## lithium scandium sulfide LiScS₂ (space group No. 166), -3% (0001) biaxial strain, out-of-plane dimension fixed
r2SCAN meta-GGA results
energy relative to the unstrained structure: 18.64 meV/atom
average in-plane stress (tensile positive): -5.919 GPa